## ZrNiGe [Pnma], (010) surface, 3.9 Å film
r2SCAN meta-GGA results
workfunction: 4.32 eV

## VCuZn6 [P4/mmm], neutral V vacancy, 32-atom cell, from the pure elements
DFT (PBEsol) results
defect formation energy: 0.13 eV

## intermetallic Hf3TaFe4 [P4/mmm], neutral missing hafnium atom (v_Hf) (site 2 of 2), 32-atom simulation cell, with respect to the elemental phases
r2SCAN meta-GGA results
defect formation energy: 4.23 eV

## Ru2IrNiAl4 [R-3m], neutral Al vacancy (14-fold site), 32-atom cell
mTASK results
average DOS within approximately ±0.4 eV of the Fermi level: 0.282 states/eV per atom

## niobium molybdenum germanide (NbMoGe4) [C2/m]
PET-MAD-S 1.6 (machine-learned potential) results
isotropic shear modulus μ (Hill approximation): 134.4 GPa
VRH-averaged elastic modulus E: 307.2 GPa
νH: 0.143
polycrystalline longitudinal elastic wave velocity vl: 6.160 km s⁻¹
shear sound speed (polycrystalline): 3.977 km s⁻¹
elastic Debye temperature θD: 520.0 K

## SnGe6Si [I-4]
HSE06 hybrid DFT results
computed max. energy gap near EF: 0.687 eV
computed E_LUMO − E_HOMO: 0.687 eV

## rubidium potassium thallium iodide (RbK2Tl3I6) [C2/m]
HSE06 hybrid DFT results
harmonic mean of the directional hole effective masses: 1.200 mₑ
formation energy referenced to the R-3m phases of RbTlI2 and KTlI2: 0.832 meV atom⁻¹

## AgBC4N4 [P-43m]
M06-2X results
computed max. energy gap near EF: 9.282 eV
computed E_LUMO − E_HOMO: 9.282 eV

## cobalt silver selenide (Co4AgSe8) [F-43m], (001) facet, 14.9 Å thick layer
r²SCAN+rVV10 results
average DOS within approximately ±0.2 eV of the Fermi level: 0.482 states/eV per atom

## intermetallic Hf6InPb [P-6m2]
SevenNet-0 (machine-learned potential) results
remark: doubtful: the cell and its end members may not have kept one structure
formation energy referenced to the P63/mmc phases of Hf3In and Hf3Pb: 5.715 meV atom⁻¹

## Ti8GaC4 [I4/m], Zr substituting for Ti (site 2 of 2), 4.17% Zr
HSEsol results
average DOS within approximately ±0.4 eV of the Fermi level: 0.392 states/eV per atom

## RuB [P-6m2]
r2SCAN meta-GGA results
average DOS within approximately ±0.4 eV of the Fermi level: 0.281 states/eV per atom

## intermetallic Pt4AgCu5 [P4/mmm]
r2SCAN meta-GGA results
average DOS within approximately ±0.2 eV of the Fermi level: 0.608 states/eV per atom

## lanthanum silver oxide (La3AgO6) [P2/m]
SevenNet-0 (machine-learned potential) results
atomic volume: 15.9 Å³ per atom

## intermetallic MnFe3Co2 [Cmmm], (100) facet, 7.9 Å thick layer
PET-OMat-S (machine-learned potential) results
specific surface energy: 2.46 J m-2

## intermetallic VAu8 [I4/mmm], (110) facet, 12.3 Å thick layer
DFT (PBEsol) results
remark: not the ground state
specific surface energy: 1.05 J m-2

## intermetallic Y2Rh2In [Immm], (010) facet, 11.6 Å thick layer
vdW-DF3-opt1 results
remark: doubtful: it includes the strain energy of another functional's geometry
specific surface energy: 1.63 J m-2

## Ga2PBi [I-42d], (110) facet, 8.3 Å thick layer
HISS results
remark: doubtful: it includes the strain energy of another functional's geometry
specific surface energy: 0.60 J m-2

## orthorhombic KCNS, (010) facet, 9.9 Å thick layer
DFT (PBEsol) results
mean NN distance: 1.704 Å
geometric slab thickness excluding atomic radii: 8.721 Å
smallest interatomic separation: 1.186 Å

## scandium copper oxide (ScCu2O4) [C2/c]
r2SCAN meta-GGA results
b: 9.354 Å

## alpha-Ta, (311) facet, 5.4 Å thick layer
r2SCAN meta-GGA results
specific surface energy: 3.00 J m-2
experimental value: Ta (Im-3m): mean surface energy = 2.5 J/m² (solid-vapor, at the melting point)

## SrCaGaSi [Amm2], La substituting for Ca, 1 in 7
r²SCAN+SOC results
average DOS within approximately ±0.4 eV of the Fermi level: 0.374 states/eV per atom

## intermetallic ScMo2Al4 [I4/mmm], (101) facet, 12.3 Å thick layer
r2SCAN meta-GGA results
computed energy gap: 0.00 eV

## Nb5SiAs2 [I4/mcm]
HSE06 hybrid DFT results
average DOS within approximately ±0.4 eV of the Fermi level: 0.421 states/eV per atom

## CoAg3Cu2 [C2/m], (100) surface, 12.3 Å film
MACE-MPA-0 (machine-learned potential) results
specific surface energy: 0.98 J m-2

## intermetallic YRh7 [Fm-3m], neutral missing rhodium atom (v_Rh) (next to 12 Rh), 32-atom simulation cell, Y-rich chemical potentials
HSE06 hybrid DFT results
remark: doubtful: it includes the strain energy of another functional's geometry
defect formation energy: 2.92 eV

## Zr2TiGeO8 [Imm2], (100) surface, 9.9 Å film
DFT (PBEsol) results
EA: 5.27 eV

## intermetallic Pt2Cu, thin film exposing the (0001) face, thickness t ≈ 13 Å
DFT-LDA results
workfunction: 6.03 eV

## intermetallic LaAg6Al6 [C2/m], neutral aluminum-on-silver antisite (Al_Ag) (site 1 of 3), simulation box of 26 atoms
DFT (PBEsol) results
average DOS within approximately ±0.4 eV of the Fermi level: 0.329 states/eV per atom

## HfTi3C2N2 [P4mm], substitutional molybdenum impurity at the titanium site (Mo_Ti) (site 1 of 3), 1 out of 12
rev-vdW-DF2 results
remark: doubtful: it includes the strain energy of another functional's geometry
energy of substitution: 2.88 eV

## MoAl5 [P6322], V substituting for Mo, 1 in 6
HSE06 hybrid DFT results
average DOS within approximately ±0.4 eV of the Fermi level: 0.152 states/eV per atom

## indium aluminum nitride (InAlN2) [P3m1], neutral missing nitrogen atom (v_N) (next to 3 Al and 1 In), 36-atom simulation cell, with respect to the elemental phases
DFT (PBEsol) results
defect formation energy: 3.90 eV